- Ga_Hf defect near the interface between amorphous HfO2 and the amorphous InGaZn4O7 beneath it, a-HfO2 side, 3.8 Å from interface 1, site with 7 O nearest neighbors: DFT (r2SCAN) (remark: one site in one model; a metastable level in HSE06; includes a wider rearrangement of the stack; not converged with the cell's size; its depth differs with its charge; the same calculation in HSE06 missed its lab check) transition level above valence band of amorphous InGaZn4O7 (+1/0) 0.82 eV, transition level above valence band of amorphous InGaZn4O7 (0/-1) 0.48 eV
- O-vacancy defect near the interface of an amorphous Al2O3 film on amorphous InGaZn4O7, distance to interface 1 = 3.7 Å, in a-InGaZn4O7, nearest neighbors 1 × In, 3 × Zn: HISS (remark: one site in one model; a metastable level in HSE06; the same calculation in HSE06 missed its lab check) transition level above valence band of amorphous InGaZn4O7 (+1/0) 2.07 eV